First-principles data

PBE gives the (010) surface of HfMoSi (Pnma) (3.5 Å film) (remark: doubtful: it includes the strain energy of another functional's geometry) a surface formation energy of 2.4 J m-2.

WC predicts that the (0001) face of hexagonal Lu₂O₃ (film thickness 5.7 Å) (remark: doubtful: it includes the strain energy of another functional's geometry) has a surface formation energy of 1.0 J m-2.

PBEsol predicts that the (001) face of CdSnO₃ (C2/m, #12) (film thickness 21.6 Å) (remark: doubtful: it includes the strain energy of another functional's geometry) has a surface formation energy of 1.0 J m-2.

r2SCAN predicts that the (001) face of CoPd (C2/m, #12) (film thickness 4.4 Å) (remark: doubtful: it includes the strain energy of another functional's geometry) has a surface formation energy of 1.8 J m-2.